We ran r2SCAN+SOC on ordered Sn0.6Si0.4 (R-3m) and found that its formation enthalpy is 0.13 eV atom⁻¹.
We ran DFT-r2SCAN on SnRbP (P3m1) and found that its formation enthalpy is -0.41 eV atom⁻¹.
We ran rev-vdW-DF2 on LaAg3Al (Cm) (remark: doubtful: it includes the strain energy of another functional's geometry) and found that its formation enthalpy is -0.24 eV atom⁻¹.
We ran r2SCAN+D3(BJ)-ATM on Mg2Sc2N2SO (I4/mmm) and found that its formation enthalpy is -2.03 eV atom⁻¹.
When Al2CuLiS4 (I-4) is calculated with MS0, the formation enthalpy is -1.19 eV atom⁻¹.
When Ag3Ru3MoW (Amm2) is calculated with DFT-PBEsol, the formation enthalpy is 0.39 eV atom⁻¹.
When AuRhHf2 (P4/mmm) is calculated with PET-OMAD-S (machine-learned potential) (remark: doubtful: it relaxed to a cell whose proportions differ from the given one's by over 8%), the formation enthalpy is -0.63 eV atom⁻¹.
We ran DFT-HSE06 on Sr3CaNi4C4 (I-42m) and found that its formation enthalpy is 0.16 eV atom⁻¹.
When SnTaZrSe6 (P3m1) is calculated with LAK (remark: doubtful: it includes the strain energy of another functional's geometry), the formation enthalpy is -0.83 eV atom⁻¹.
We ran DFT-PBEsol on Sc5BN6 (P2/m) and found that its formation enthalpy is -1.41 eV atom⁻¹.
When In3Zn3Ag3TiZr2 (Cmm2) is calculated with SOGGA, the formation enthalpy is -0.20 eV atom⁻¹.
We ran DFT-PBEsol on InAl3As2Sb2 (R3m) and found that its formation enthalpy is -0.21 eV atom⁻¹.
When PdCu6Zn (P4/mmm) is calculated with DFT-HSE06 (remark: doubtful: it includes the strain energy of another functional's geometry), the formation enthalpy is -0.11 eV atom⁻¹.
We ran DFT-PBEsol on Cd6S3Se2Te (P31m) and found that its formation enthalpy is -0.55 eV atom⁻¹.
We ran BEEF-vdW on NbScMg2O6 (Fm-3m) and found that its formation enthalpy is -2.45 eV atom⁻¹.
We ran PET-MAD-S 1.6 (machine-learned potential) on In2GaAlAs4 (I-42m) and found that its formation enthalpy is -0.44 eV atom⁻¹.
We ran DFT-PBEsol on AuIrS2 (R-3m) and found that its formation enthalpy is -0.35 eV atom⁻¹.
We ran AM05 on FeCo (Amm2) (remark: doubtful: it includes the strain energy of another functional's geometry) and found that its formation enthalpy is 0.06 eV atom⁻¹.
When AgSr2 (Pnnm) is calculated with AM05 (remark: doubtful: it includes the strain energy of another functional's geometry), the formation enthalpy is -0.09 eV atom⁻¹.
We ran PET-MAD-S 1.6 (machine-learned potential) on ordered In0.2Ga0.2Al0.6Sb (R3m) and found that its formation enthalpy is -0.24 eV atom⁻¹.
We ran DFT-r2SCAN on ordered Sr0.5Ca0.5F2 (I4_1/amd) and found that its formation enthalpy is -4.23 eV atom⁻¹.
We ran PET-OMAD-S (machine-learned potential) on CuAgZn2 (Fm-3m) and found that its formation enthalpy is -0.05 eV atom⁻¹.
When In2Ag3Ni (P2/m) is calculated with DFT-HSE06, the formation enthalpy is -0.03 eV atom⁻¹.
We ran r2SCAN+D3(BJ)-ATM on MgSrO2 (P4/mmm) and found that its formation enthalpy is -2.63 eV atom⁻¹.
When ordered Mg0.25Zn0.25Hg0.5O (P-1) is calculated with DFT-r2SCAN, the formation enthalpy is -1.28 eV atom⁻¹.
When Ti6NbV2Zn3 (Cmmm) is calculated with DFT-HSE06, the formation enthalpy is -0.05 eV atom⁻¹.
When TaN (P6_3/mmc) is calculated with MACE-MPA-0 (machine-learned potential), the formation enthalpy is -1.00 eV atom⁻¹. When TaN (hexagonal) is measured, the formation enthalpy is -251 kJ/mol (298 K).
We ran DFT-PBEsol on MoCo8 (I4/mmm) and found that its formation enthalpy is 0.04 eV atom⁻¹.
We ran optB88-vdW on Sc2AgF8 (C2/m) and found that its formation enthalpy is -3.38 eV atom⁻¹.
We ran PET-OMAD-S (machine-learned potential) on SnNa2BaS2Se2 (C2) and found that its formation enthalpy is -1.14 eV atom⁻¹.
We ran DFT (LDA) on Sn2Pb2S2TeSe (Pm) and found that its formation enthalpy is -0.41 eV atom⁻¹.
When ScCa2O3Cl (P4/nmm) is calculated with MACE-MPA-0 (machine-learned potential), the formation enthalpy is -3.11 eV atom⁻¹.